Task: estimate the r2SCAN meta-GGA result for Y₂CuSn₆ [Cmmm, orthorhombic].
Answer: intraband plasma frequency 4.43 eV, square root of the mean-square Fermi velocity 8.39 ×10⁵ m/s, ρλ 22.5 ×10⁻¹⁶ Ω m², smallest intraband plasma frequency 2.70 eV, maximum plasma frequency 5.43 eV and ρλ along the most favorable axis 15.1 ×10⁻¹⁶ Ω m²

Task: estimate the r2SCAN meta-GGA result for Ca₃MgZn₃ [P2₁/m, monoclinic].
Answer: intraband plasma frequency 3.48 eV, square root of the mean-square Fermi velocity 4.30 ×10⁵ m/s, ρλ 18.7 ×10⁻¹⁶ Ω m², smallest intraband plasma frequency 2.87 eV, maximum plasma frequency 4.29 eV and ρλ along the most favorable axis 13.0 ×10⁻¹⁶ Ω m²

Task: estimate the r2SCAN meta-GGA result for Rh2IrSn4 [C2/m].
Answer: intraband plasma frequency 4.18 eV, square root of the mean-square Fermi velocity 5.99 ×10⁵ m/s, ρλ 17.8 ×10⁻¹⁶ Ω m², smallest intraband plasma frequency 2.57 eV, maximum plasma frequency 5.73 eV and ρλ along the most favorable axis 10.2 ×10⁻¹⁶ Ω m²

Q: What does r2SCAN meta-GGA give for Sc₆Ru₅Al [Immm, orthorhombic]?
A: The intraband plasma frequency is 3.96 eV, the square root of the mean-square Fermi velocity is 5.21 ×10⁵ m/s, the ρλ is 17.3 ×10⁻¹⁶ Ω m², the smallest intraband plasma frequency is 3.56 eV, the maximum plasma frequency is 4.54 eV and the ρλ along the most favorable axis is 13.9 ×10⁻¹⁶ Ω m².